Calculations on tetragonal Co1 Ru1 W2 (P4/mmm, no. 123) with r²SCAN yield a volume of 13.9 Å3/atom.
Calculations on MgAu5P (P4/mmm) with LAK yield a D(E) averaged from about 0.2 eV below to about 0.2 eV above EF of 0.318 states/eV per atom.
With B3PW91, we obtain for triclinic C6H4ClN3 (P-1, no. 2) (at 0.5 GPa) a theoretical smallest valence-to-conduction band gap at the same k-point of 4.128 eV.
With GGA-PBEsol, we obtain for tetragonal Cr3 Re4 (I4/mmm, no. 139) (strained +2.25% in shear between [100] and [001]) a D(E) averaged from about 0.2 eV below to about 0.2 eV above EF of 1.097 states/eV per atom, an E_strained − E_unstrained of 2.995 meV/atom and a shear stress of 3.278 GPa.
Calculations on orthorhombic germanium monosulfide (Pnma, no. 62) with r²SCAN (remark: doubtful: it includes the strain energy of another functional's geometry) yield a ΔE relative to the B1 phase of -105.8 meV/atom.
Measurements on USb (Pm-3m) find a bulk modulus of 84 GPa (8-coordinate, high-pressure phase). With r²SCAN, we obtain for cubic uranium antimonide (Pm-3m, no. 221) a bulk elastic modulus of 81 GPa.
With rVV10, we obtain for 1T-tantalum disulfide (under uniaxial strain of +2% in the [11-20] direction) a D(E) averaged from about 0.2 eV below to about 0.2 eV above EF of 0.546 states/eV per atom and a mean Fermi velocity ⟨vF⟩ of 4.983 10⁵ m/s.
With GGA-PBEsol, we obtain for trigonal Be1 Se1 Te2 Zn2 (P3m1, no. 156) an average electron effective mass of 0.12 mₑ.